{"compound": "tetragonal potassium niobate", "system": "ε = -2.25% along [110], all other strain components zero", "method": "r2SCAN+D3(BJ)-ATM", "energy difference ΔE with respect to the unstrained lattice [meV/atom]": 7.151, "σ_uniaxial (tensile > 0) [GPa]": -8.051}
{"compound": "AuCuSn2", "space_group": "Pnnm", "system": "+1.5% biaxial strain in the (100) plane", "method": "PET-OMat-S (machine-learned potential)", "energy difference ΔE with respect to the unstrained lattice [meV/atom]": 3.884, "average in-plane stress (σ_xx + σ_yy)/2 (tensile > 0) [GPa]": 1.961}
{"compound": "CaH4ZnO4", "system": "atomically thin sheet, +1% in-plane biaxial strain", "method": "PET-OMat-S+D3(BJ) (machine-learned potential)", "energy difference ΔE with respect to the unstrained lattice [meV/atom]": 0.852, "mean in-plane 2D stress (positive = tensile) [N/m]": 0.676}
{"compound": "FeBC", "space_group": "P6_3mc, #186", "system": "under biaxial strain of -1% in the (11-20) plane", "method": "PET-OMat-S (machine-learned potential)", "energy difference ΔE with respect to the unstrained lattice [meV/atom]": 1.574, "average in-plane stress (σ_xx + σ_yy)/2 (tensile > 0) [GPa]": -2.537}
{"compound": "yttrium niobate (YNbO4)", "space_group": "P2_1, #4", "system": "under uniaxial strain of +2.25% in the [001] direction", "method": "MACE-MPA-0 (machine-learned potential)", "energy difference ΔE with respect to the unstrained lattice [meV/atom]": 3.902, "σ_uniaxial (tensile > 0) [GPa]": 4.454}
{"compound": "ZnNi2O4", "space_group": "Fd-3m, #227", "system": "under biaxial strain of +1.2% in the (111) plane", "method": "MACE-MPA-0 (machine-learned potential)", "energy difference ΔE with respect to the unstrained lattice [meV/atom]": 2.661, "average in-plane stress (σ_xx + σ_yy)/2 (tensile > 0) [GPa]": 3.466}
{"compound": "GeSi2O6", "space_group": "C2, #5", "system": "under uniaxial strain of +2.4% in the [001] direction", "method": "rigid-ion Morse (force field)", "energy difference ΔE with respect to the unstrained lattice [meV/atom]": 1.753, "σ_uniaxial (tensile > 0) [GPa]": 1.700}
{"compound": "ordered WSe1.75S0.25", "space_group": "Cm, #8", "system": "shear strain of +0.75% between the [001] and [010] directions", "method": "PET-OMat-S+D3(BJ) (machine-learned potential)", "energy difference ΔE with respect to the unstrained lattice [meV/atom]": 0.258, "shear stress τ [GPa]": 0.566}
{"compound": "zirconium dioxide (ZrO2)", "space_group": "P4_2/nmc, #137", "system": "under uniaxial strain of -0.75% in the [110] direction", "method": "rigid-ion Morse (force field)", "remark": "doubtful", "energy difference ΔE with respect to the unstrained lattice [meV/atom]": 1.252, "σ_uniaxial (tensile > 0) [GPa]": -4.860}
{"compound": "Ti3InN", "space_group": "Pm-3m, #221", "system": "under uniaxial strain of +0.75% in the [110] direction", "method": "vdW-DF-cx", "energy difference ΔE with respect to the unstrained lattice [meV/atom]": -0.217, "σ_uniaxial (tensile > 0) [GPa]": 0.315}
{"compound": "ZnBi2O6", "space_group": "P4_2/mnm, #136", "system": "under biaxial strain of +1% in the (001) plane", "method": "PET-OMat-S (machine-learned potential)", "energy difference ΔE with respect to the unstrained lattice [meV/atom]": 1.404, "average in-plane stress (σ_xx + σ_yy)/2 (tensile > 0) [GPa]": 1.652}
{"compound": "CoCuIn3", "space_group": "P3m1", "system": "+2% biaxial strain in the (11-20) plane, other dimensions held", "method": "MACE-MPA-0 (machine-learned potential)", "energy difference ΔE with respect to the unstrained lattice [meV/atom]": 8.769, "average in-plane stress (σ_xx + σ_yy)/2 (tensile > 0) [GPa]": 3.533}